DFT results

a-InZnO (In:Zn = 2:1), O atom (bonded to 3 In and 1 Zn; 3.41 Å from the defect) at an O vacancy holding two H (charge +2; as one H on metal and a hydroxyl; the missing O was bonded to 4 In; nearest metals In at 1.9 Å, In at 2.0 Å, In at 2.4 Å, In at 2.6 Å and In at 3.3 Å) by r2SCAN meta-GGA (remark: such values missed their lab check; a learned potential made the glass; includes a lasting rearrangement of the glass) => ¹⁷O QCC (C_Q) 1.28 MHz, electric field gradient asymmetry parameter 0.29
α-cristobalite SiO2(101) slab with single (Q3) silanols at a coverage of 4.9 nm⁻², N atom (in C6H20N4Ta; bonded to 2 H and Ta; accepting an H bond from O) of the adsorbed product of the step O-Ta(NMe2)4* + NH3 → O-Ta(NH2)(NMe2)3* + HNMe2 (earlier: Ta(NMe2)5 binds at O-H and loses NMe2 as HNMe2), coverage 0.61 per nm² by HSE06 ΔSCF on r2SCAN+rVV10 geometries (remark: its lab check passed, but had no case like this; the product may have lower forms) => N 1s binding energy (referenced to the vacuum level of the adsorbate-free surface, calibrated to one measured line) 403.53 eV
Mg-Ti co-doped h-BN-like Al0.75Sc0.25N (8.33% Mg, 8.33% Ti of cation sites), constrained to be planar, stress-free, one quasi-random Al28Sc12Ti4Mg4N48 cell by r2SCAN+rVV10 (remark: the same calculation in HSE06 missed its lab check) => calculated band gap (counting any defect levels) 1.33 eV
a-In2O3, O atom (bonded to 4 In; 2.75 Å from the defect) at an O vacancy holding one H (charge +1; as H on metal; the missing O was bonded to 3 In; nearest metals In at 2.1 Å, In at 2.2 Å, In at 2.3 Å, In at 3.1 Å and In at 3.2 Å) by LAK on r2SCAN geometries (remark: such values missed their lab check; a learned potential made the glass) => ¹⁷O QCC (C_Q) -2.02 MHz
wurtzite AlN (P63mc), C on N's site next to Y on Al's site, charge 0, spin 1/2, about C3v symmetry, nucleus: Y with 4 N at 2.16 to 2.98 Å and 1 C at 2.22 Å, part of the defect, 2.22 Å from the atom with the most spin by HSE06 hybrid DFT (remark: the isotropic part lacks core polarization) => yttrium-89 principal hyperfine coupling closest to zero -121 MHz, yttrium-89 principal hyperfine coupling of intermediate magnitude -121 MHz, largest-magnitude principal value of the ⁸⁹Y hyperfine tensor -159 MHz
HF2⁻ attack on a Si(OH)2F-OSiH3 cluster representing SiO2 with Si–O bond rupture in aqueous medium, 6 further explicit waters, etchant at 1 mol/L, associative path by LC-ωPBE-D3(BJ)/SMD//B3LYP-D4 (remark: this method missed its lab check) => ΔG of the reactant complex vs. separated reactants (25 °C) 13.4 kJ/mol, activation free energy from the separated reactants to the first transition state (Si–F bond formation) at 25 °C 38.5 kJ/mol, Gibbs energy change from the separated reactants to the first intermediate (adduct) at 25 °C 13.5 kJ/mol, second-intermediate free energy referenced to the free reactants (adduct, 25 °C) 32.5 kJ/mol, free energy of the third transition state (Si-O bond breaking) with respect to the isolated reactants at 25 °C 37.6 kJ/mol, ΔG of the product complex vs. separated reactants (25 °C) 13.4 kJ/mol
aqueous species Fe(C5H8NO4)(OH)(H2O)3⁺, octahedral, sextet, ligand bound by 1 amine N and 1 carboxyl O, protonated at carboxyl O; ligand, in any protonation state: L-glutamate by B3LYP-D4/C-PCM with no outer waters => O-H bond distance (most positive H) 0.972 Å, zero-point energy 602.5 kJ/mol, Fe coordination number 6
IrAl (#221), zirconium diffusing by the vacancy mechanism, on Al's site, paired with a vacancy of Al by RPBE on r2SCAN geometries (remark: not checked against measurements; activation energies built on it missed their lab check) => migration barrier in all three dimensions 2.88 eV, E_saddle,max (solute hops) − E_min (solute–vacancy pair) 2.88 eV
monoclinic HfO2, nearest-neighbor V_O–C_O pair, on the O site with 4 Hf neighbours at a mean 2.20 Å and the O site with 4 Hf neighbours at a mean 2.20 Å, net spin 1 μB at charge -1 and 0 μB at charge -2, in a metastable form at charge -1 by DD-r2SCAN + one-dimensional multiphonon theory with HSE06 coupling (remark: such values missed their lab check badly, and real capture can be far faster) => electron trapping cross-section at 300 K, direct multiphonon mechanism, trap charge -1 before capture 1.8e-18 cm²
an O vacancy holding one H in amorphous In-Al-Zn oxide (In:Al:Zn = 3:1:2), charge +1, with H bonded to Zn at 1.78 Å, In at 1.82 Å, and 2.60 Å from the nearest O by r2SCAN meta-GGA (remark: a learned potential made the glass; this method's wavenumbers just missed their lab check) => highest harmonic wavenumber of H 1629 cm-1, QTAIM charge of H -0.44 e
amorphous multicomponent oxide with In, Ga and Zn cations in a mole ratio of 4:2:3, O atom (neighbours Ga at 1.96 Å (which has 4 O), Zn at 2.00 Å (4 O), Ga at 2.01 Å (5 O), In at 2.40 Å (6 O)), defect-free, quenched sample 5, 1 eV broadening, energy scale calibrated to ZnO's measured peak by r2SCAN with half a core hole (remark: such values missed their lab check; a learned potential made the glass) => O K-edge XANES onset energy at σ = 0.25 Mb 532.43 eV, centroid energy of the O K-edge absorption spectrum between 528 and 548 eV 538.72 eV, energy position of peak 1 of 2 in the O K-edge X-ray absorption near-edge structure 534.7 eV, energy of the 2nd of 2 peaks in the O K-edge XANES 538.5 eV
bare TiN(100) surface, one impact of a neutral 35 eV Ar atom, incident along the normal, aimed at a point 0.1 Å from the highest Ti atom, on a line that passes 0.10 Å from Ti 0.2 Å below the top and 0.10 Å from N 2.2 Å below the top, slab at 0 K, at the moment of the greatest force on the projectile by RPBE on r2SCAN geometries (remark: not checked against measurements; one trajectory, not a mean) => potential energy referenced to the undisturbed surface and a distant projectile 21.99 eV
amorphous multicomponent oxide with In, Ga and Zn cations in a mole ratio of 1:4:1, O atom (bonded to 2 Ga and 1 Zn at 1.83 to 1.96 Å), defect-free, quenched sample 3 by r2SCAN with semicore states (remark: such values missed their lab check; a learned potential made the glass) => ¹⁷O QCC (C_Q) 5.46 MHz
SiH3Cl adsorbed on Si-terminated CoSi2(111) precovered with 0.7 iPr-dad per nm², 1.49 nm² cell, iPr-dad: 1,4-diisopropyl-1,4-diazabutadiene by RPBE//rev-vdW-DF2 (remark: the same calculation in rev-vdW-DF2 missed its lab check on clean surfaces) => adsorption energy E_ads (negative = bound) 0.15 eV
a-InGaO (In:Ga = 3:1), O atom (bonded to 4 In at 2.14 to 2.37 Å), defect-free, quenched sample 6 by LAK on r2SCAN geometries (remark: such values missed their lab check; a learned potential made the glass) => ¹⁷O QCC (C_Q) 2.02 MHz
4H-SiC slab with a bare (11-20) face, surface Si atom (bonded to 3 C, and to O of the adsorbate; level with the adsorbate-free surface's top heavy atom; one of 2 alike) beside reacted acetic acid (split into C2H3O2 (on C and Si) and H (on C)), coverage 0.93 per nm² by r2SCAN ΔSCF on r2SCAN+rVV10 geometries (remark: other products may be lower) => Si 2p3/2 binding energy (referenced to the vacuum level of the adsorbate-free surface, calibrated to one measured line) 105.56 eV, ΔE_B(Si 2p3/2) relative to the substrate line 0.03 eV, initial-state contribution to the Si 2p3/2 core-level shift relative to the substrate peak -0.30 eV, ΔBE_final(Si 2p3/2) vs. substrate peak 0.33 eV
dangling-bond center on nitrogen bonded to two silicon atoms in the interfacial region of SiO2 on Si3N4, 6.6 Å into the amorphous Si3N4 from interface 2, total charge 0, reaction: N-H → bare N + H on a nearby anion by r2SCAN + harmonic transition-state theory (remark: one path at one site in one model; only H's modes are counted; no tunnelling; not checked against measurements) => KIE (k_H/k_D) of the forward reaction at 125 °C 3.3, KIE (k_H/k_D) of the forward reaction at 400 °C 2.2
clean rutile TiO2(110) slab, ordered monolayer of the alcohol C12H26O (R-OH → RO* + H*, R = dodecyl, H* on a surface anion) by BEEF-vdW on rev-vdW-DF2 geometries (remark: not checked against measurements; sensitive to the slab's thickness; a small difference, which magnifies errors; at one density or more, not every molecule is bonded to the surface; at one density or more, protons moved, so the layer isn't quite the equation's product) => reaction energy per additional molecule as coverage goes from 3.49 to 5.23 nm⁻² (negative if favourable) -1.0 eV
carbon diffusion along the (10-13)[1-210] symmetric tilt grain boundary in hexagonal close-packed ruthenium by DFT (PBEsol) (remark: the same calculation in r2SCAN missed its lab check) => interstitial C migration energy along [1-210] 1.82 eV, interstitial C migration energy along [30-3-2] 2.79 eV
bare Al(111) surface, ordered monolayer of the sulfonic acid C8H18O3S (R-SO3H → RSO3* + ½ H2, R = octyl), 4.15 molecules per nm², 2 per cell by optB88-vdW on rev-vdW-DF2 geometries (remark: not checked against measurements; noisy by about 0.05 eV) => substrate workfunction (WF) before SAM deposition 4.21 eV
a regular Si atom (as a self-trapping site) near the interface of HfO2/SiO2 on Si(001) (model 2), 1.6 Å into the amorphous SiO2 from interface 3, the second interface of SiO2 with HfO2, at a site bonded to 4 O, Fermi level at the VBM of Si by HISS (remark: one site in one model; not checked against measurements) => formation energy referenced to the neutral as-built site, charge state 0 0.00 eV
bare (-111) surface of the monoclinic polymorph of ZrO2, ordered monolayer of the amine C6H7N (R-NH2 → RNH2*, R = phenyl), 4.51 molecules per nm², 2 per cell by BEEF-vdW on rev-vdW-DF2 geometries (remark: not checked against measurements) => per-molecule reaction energy ΔE_r (from the uncoated surface and gaseous reactant, ΔE_r < 0 favorable) -0.77 eV
zero-bias MIM junction of FE ZrO2(001) (Pca2_1) with W(110) on both sides, 8 cation planes thick, bcc W strained to fit the film, abrupt single-domain model, polarization counted from cubic fluorite, with 1/2 O added for each outermost cation at its top interface, polarized away from the top interface by r2SCAN+rVV10 (remark: not checked against measurements) => out-of-plane polarisation at the film centre normalised to the bulk value 107 %
TS1 for aqueous HF cleavage of the Hf-N bond in HfF3-NHHf(OH)3, a cluster for the oxidised Hf nitride surface, 3 further explicit waters, etchant at 1 mol/L, a path on which the metal first binds the new group; at this point: Hf-F forms by ωB97M-V/SMD//B3LYP-D4 => bond order (Wiberg) of the Hf–N linkage to the departing fragment 0.45, IAO charge on the central Hf atom 1.88 e, IAO atomic charge on the departing N atom -0.98 e, WBI of the forming Hf–F bond 0.07
cubic SrTiO3 (Pm-3m) with Y on 3.7% of the Sr sites (6.2×10²⁰ cm⁻³), periodic array of neutral dopants, at the undoped r2SCAN lattice, no spin-orbit coupling by LAK on r2SCAN geometries (remark: not checked against measurements; forms that distort the whole host were lower) => E_F − E_C 0.108 eV
diamond-cubic Ge (Fd-3m), vacancy of Ge next to interstitial F, at the measured lattice, charge -3, atom: F with 1 Ge at 1.79 Å, part of the defect by r2SCAN ΔSCF (remark: such values missed their lab check, which had only other elements; one k-point can split like atoms by about 0.3 eV) => ΔE_B(F 1s) relative to F_i (q = -1) 1.53 eV, initial-state contribution to the F 1s core-level shift relative to interstitial F in charge state -1 1.19 eV, final-state component of the F 1s CLS (vs. F_i with q = -1) 0.34 eV
a-InGaZnO4 cooled at a rate of 270 × 10¹² K/s, O atom (bonded to 1 In and 2 Ga; 2.81 Å from the defect) at an O vacancy with one H 2.3 Å away (charge -1; as H on metal; the missing O was bonded to 2 In and 2 Zn; the metals nearest to the vacant site are Zn at 1.6 Å, In at 1.8 Å, Zn at 1.9 Å, In at 2.3 Å and Ga at 3.4 Å) by r2SCAN meta-GGA (remark: such values missed their lab check; a learned potential made the glass; it may ionize in a larger cell; metals trap two of the electrons, and in HSE06 such forms are almost never as stable as charge +1) => ¹⁷O QCC (C_Q) 4.08 MHz, electric field gradient asymmetry parameter 0.26
gas-phase abstraction Ru(acac)3 + H → Ru(CH3C(O)CHC(CH2)O)(acac)2 + H2, acac: acetylacetonate by ωB97X-D3(BJ) => entropy of activation at 298 K and 1 bar relative to the separated reactants on the triplet path -96.2 J/(mol K), ZPE correction to ΔH‡ (triplet surface, relative to separated reactants) -7.5 kJ/mol
In on Al's site near the interface of amorphous Al2O3 on amorphous InGaZnO4, 0.4 Å into the amorphous Al2O3 from interface 2, at a site bonded to 4 O, Fermi level at the VBM of amorphous InGaZnO4, against tetragonal In and fcc Al by HISS (remark: one site in one model; a hybrid's energy for a metal is a doubtful reference; not checked against measurements) => formation energy of the defect with charge q = 0 5.11 eV
reaction MoH2Cp2* + H* → MoHCp2* + H2* on Mo(110) precovered with 11.4 H per nm², 1.75 nm² cell by r2SCAN+rVV10//rev-vdW-DF2 (remark: the same calculation in rev-vdW-DF2 missed its lab check on clean surfaces' barriers; the barrier may be far too high, as the path may not begin at the reactant's lowest pose; the clean surface was searched harder than the layer; the clean surface's cell may differ in width; the clean surface's value is doubtful) => difference in gas-referenced transition-state energy between the covered and clean surfaces (covered − clean) 1.47 eV
BAs (#216), in compression along [111], other stresses relaxed by RPBE => true compressive stress at 12% compression 45.2 GPa, true compressive stress at 14% compression 53.3 GPa, true compressive stress at 16% compression 61.3 GPa, true compressive stress at 18% compression 68.7 GPa, true compressive stress at 20% compression 75.3 GPa, true compressive stress at 22% compression 79.0 GPa
vanadium adatom on zinc (0001) by DFT (PBEsol) (remark: the same calculation in r2SCAN+rVV10 missed its lab check on barriers) => ΔE_hop, easy direction 0.256 eV